{"compound": "L12 TmPt3", "method": "r²SCAN", "remark": "4f moments left out", "magnetic moment [Bohr magnetons per atom]": 0.0}
{"compound": "YNiZn", "space_group": "Pnma, no. 62", "method": "r²SCAN", "magnetic moment [Bohr magnetons per atom]": 0.0}
{"compound": "SrPd5Sn3", "space_group": "Pnma, no. 62", "method": "r²SCAN", "magnetic moment [Bohr magnetons per atom]": 0.0}
{"compound": "Dy2Mn12P7", "space_group": "P-6, no. 174", "method": "r2SCAN+rVV10", "remark": "4f moments left out", "magnetic moment [Bohr magnetons per atom]": 0.0}
{"compound": "MgPd2Cu", "space_group": "I4/mmm, no. 139", "method": "r²SCAN", "magnetic moment [Bohr magnetons per atom]": 0.0}
{"compound": "ordered ZnSnAs1.5P0.5", "space_group": "C2, no. 5", "method": "r2SCAN+rVV10", "magnetic moment [Bohr magnetons per atom]": 0.0}
{"compound": "MnIrO4", "space_group": "Cmmm, no. 65", "method": "r2SCAN+rVV10", "magnetic moment [Bohr magnetons per atom]": 0.3}
{"compound": "SrCoN", "space_group": "P42/mmc, no. 131", "method": "r²SCAN", "magnetic moment [Bohr magnetons per atom]": 0.0}
{"compound": "Zr6N", "space_group": "P-31m, no. 162", "method": "r2SCAN+rVV10", "magnetic moment [Bohr magnetons per atom]": 0.0}
{"compound": "CdAl2Sb2Te", "space_group": "P3m1, no. 156", "method": "r2SCAN+rVV10", "magnetic moment [Bohr magnetons per atom]": 0.0}
{"compound": "luzonite-type In0.25Ga0.75P", "method": "r2SCAN+rVV10", "magnetic moment [Bohr magnetons per atom]": 0.0}
{"compound": "La28Pd11Ge", "space_group": "Cm", "method": "r²SCAN", "magnetic moment [Bohr magnetons per atom]": 0.0}
{"compound": "ZrTaN", "space_group": "P3m1", "method": "r²SCAN", "magnetic moment [Bohr magnetons per atom]": 0.0}
{"compound": "SrZnF4", "space_group": "I41/a, no. 88", "method": "HSE", "magnetic moment [Bohr magnetons per atom]": 0.0}
{"compound": "Cd3(AsO4)2", "space_group": "P21/c", "method": "r2SCAN+rVV10", "magnetic moment [Bohr magnetons per atom]": 0.0}
{"compound": "double perovskite La2FeCrO6", "space_group": "P21/c, no. 14", "method": "r2SCAN+U", "magnetic moment [Bohr magnetons per atom]": 0.2}